Computed values

Within HSE, near-interfacial H_i defect in an a-SiO₂/a-InGaZnO₄ stack (depth of 1.9 Å in amorphous InGaZnO₄ from interface 2, 1 O neighbor(s) in charge state +1, 1 Zn neighbor(s) in charge state -1) (remark: one site in one model; shallow levels aren't counted) is found to have a lowest-formation-energy charge state across the whole amorphous InGaZnO₄ band gap of 1 e.